{"compound": "low-cristobalite SiO2(101) (single-silanol coverage: 4.9 nm⁻²)", "system": "band of the antisymmetric N-C stretch of CH3 bonded to N (mixed with the rock of CH3 bonded to N; the 3rd highest in wavenumber of 3 such; one mode per cell) at the reacting site after the step Hf-O-H* + SiH(NMe2)3 → Hf-O-SiH(NMe2)2* + HNMe2 (earlier: HfCl4 binds at O-H and loses Cl as HCl, then H2O replaces the grafted group's Cl with OH, releasing HCl (three times)), A_cell = 1.6 nm²", "method": "r2SCAN+rVV10", "remark": "the product may have lower forms", "mean length of the bonds involved in the stretch [Å]": 1.474, "bond-parallel Cartesian force constant k∥ between the two bonded atoms [eV/Å²]": 18.1, "proportion of the band due to the named motion [%]": 49}
{"compound": "bare Ru(0001)", "system": "band of the C-H stretch of CH bonded to two C and Ru (4 modes per cell) at the reacting site after the step C5H5* → C5H4* + H* (earlier: Cp is adsorbed alone), 1.0 nm² cell", "method": "rev-vdW-DF2", "remark": "the product may have lower forms", "mean length of the bonds involved in the stretch [Å]": 1.093}